DFT results

Calculations on Pt$_3$Pd$_4$NiSi$_8$ (#6) (uniaxial [100] strain of +3%) with MACE-MPA-0 (machine-learned potential) yield a volume per atom of 14.8 Å³/atom.
With PBE, we obtain for Sc$_2$InGaO$_6$ (#164) (uniaxial [0001] strain of -0.75%) a strain energy of 0.569 meV/atom and a uniaxial tensile stress (negative in compression) of -1.648 GPa.
With PBEsol, we obtain for calcite-type GaBO$_3$ (#167) (uniaxial [1-100] strain of -1%) (remark: doubtful) a direction-averaged hole mass m$_h$ (harmonic mean) of 1.364 m₀.
Calculations on Cd$_3$SeTe$_2$ (#119) (ε$_{biax}$ = +0.8% in the (001) plane) with PBEsol yield a strain energy of 0.436 meV/atom and a mean in-plane normal stress in the tension-positive convention of 0.322 GPa.
With PBEsol, we obtain for GeSi$_3$C$_4$ (#156) (ε$_{biax}$ = -1% in the (0001) plane) a calculated smallest valence-to-conduction band gap at the same k-point of 3.207 eV.
Calculations on layered LiNbO$_2$ (under an applied pressure of 1.5 GPa) with r2SCAN yield a unit-cell parameter a of 2.897 Å, a lattice parameter c of 10.38 Å, a calculated density of 5.802 g/cc, an average nearest-neighbor distance of 2.110 Å, a shortest Li–X distance (X in the first shell) of 2.102 Å and a longest Li bond length in the first coordination shell of 2.102 Å. Experimentally, LiNbO2 (hexagonal, P63/mmc) at ambient pressure has a = 2.906, c = 10.447 Å (X-ray powder diffraction).
Calculations on AlBP$_2$ (#187) (under an applied pressure of 3 GPa) with PBE+D3(BJ) yield a volumetric strain of -9.094 %.
Calculations on CuPt-ordered Ga$_2$PAs with GFN1-xTB (tight binding) yield a volume per atom of 23.2 Å³/atom.
With GFN1-xTB (tight binding), we obtain for Ag7Cd (Cmmm) (-2% biaxial strain in the (010) plane) a strain energy of 4.084 meV/atom and a mean in-plane normal stress in the tension-positive convention of -2.025 GPa.
With r2SCAN, we obtain for W$_7$Mo (#115) (uniaxial [110] strain of +3%) a unit-cell parameter a of 5.100 Å, a lattice parameter c of 5.027 Å, a calculated density of 17.58 g/cc, an average nearest-neighbor distance of 2.601 Å, a shortest W–X distance (X in the first shell) of 2.513 Å and a longest W bond length in the first coordination shell of 3.160 Å.
Calculations on Zr2TiSiO8 (I-4m2) (-2% biaxial strain in the (001) plane) with PBE yield a volume per atom of 11.6 Å³/atom.
With PBE, we obtain for EuPd$_2$Ge$_2$ (#129) (ε$_{biax}$ = +1.5% in the (110) plane) a volume per atom of 19.8 Å³/atom.